Simulation summary

crystal, case, theory, remark, "log10 of the pseudo-first-order rate constant in s⁻¹ per free site, from the gas at 1 Torr and 25 °C", "log10 of the pseudo-first-order rate constant in s⁻¹ per free site, from the gas at 1 Torr and 250 °C", "log10 of the pseudo-first-order rate constant in s⁻¹ per free site, from the gas at 1 Torr and 600 °C", "lg(k/s⁻¹) at 25 °C, reactant already adsorbed"
amorphous SiO2 with 4.1 F/nm², "etch step (*O)SiF3 + CF3(g) → *O• + SiF3(CF3)(g) (CF3• breaking the last Si-O back bond, from the Si side; once the site has reacted with 2 HF), at a site where one Si atom starts bonded to F at 1.56, F at 1.57, F at 1.57, O at 1.60 Å, 1.45 nm² cell", transition-state theory on HSE06-D3(BJ)//r2SCAN+rVV10 with a CCSD(T) cluster correction, "this method missed its lab check on barriers; a lower path may exist; one patch of a glass that a learned potential made; one site of one small amorphous model; semilocal DFT tends to lower or remove radicals' barriers; the surface is metastable, as it has a lower form", -59.9, -34.1, -20.2, -50.8